| Compound | Space group | Case | Theory | Average volume per atom [Å³/atom] |
|---|---|---|---|---|
| tetragonal NiW | P4/mmm | (001) plane strained biaxially by -1.6% | rSCAN | 12.8 |
| CaMg4La | F-43m | - | PBE+U | 28.3 |